DFT results

- tetragonal Sc₅SiS₄(110) surface (I4/m), 11.6 Å slab: r²SCAN surface energy σ 0.93 J m⁻²
- trigonal Hf₅Mo₅Ge₆ (P321), substitutional Al impurity at the Ge site (next to 2 Ge, 5 Hf and 4 Mo), 1 out of 12: PBEsol energy of substitution 0.61 eV
- tetragonal Ti₄FeZn(110) surface (P4/mmm), 10.4 Å slab: SevenNet-l3i5 (machine-learned potential) surface energy σ 1.38 J m⁻²
- trigonal Cr₂Mn (P3̄m1): MEAM (force field) volume 12.2 Å³ per atom